DFT results

[LAK on r2SCAN geometries] amorphous multicomponent oxide with In, Ga and Zn cations in a mole ratio of 3:2:1, Ga atom (bonded to 4 O; to 5 O without the defect; 2.29 Å from the defect) at interstitial H (charge -1; as a hydroxyl; nearest metals Ga at 2.3 Å, In at 2.3 Å, In at 2.6 Å, In at 2.9 Å and Ga at 2.9 Å) (remark: such values missed their lab check; a learned potential made the glass; it may ionize in a larger cell; metals trap two of the electrons, and in HSE06 such forms are almost never as stable as charge +1): nuclear quadrupole coupling constant C_Q of ⁷¹Ga = 16.8 MHz
[transition-state theory with Eckart tunneling on r2SCAN-D4//ωB97X-D3(BJ)] gas-phase abstraction reaction Ru(C4H6)(PhEt) + NH₂ → Ru(cyclo[C(CH₂CH₂)CHCHCHCHCH])(CH₂CHCHCH₂) + NH₃, PhEt: ethylbenzene (remark: not checked against measurements): log₁₀ of the rate coefficient in cm³ molecule⁻¹ s⁻¹ at 100 °C in the high-pressure limit = -15.4, log₁₀ of the rate coefficient in cm³ molecule⁻¹ s⁻¹ at 200 °C in the high-pressure limit = -15.2, log₁₀ of the rate coefficient in cm³ molecule⁻¹ s⁻¹ at 300 °C in the high-pressure limit = -14.9, log₁₀ of the rate coefficient in cm³ molecule⁻¹ s⁻¹ at 400 °C in the high-pressure limit = -14.7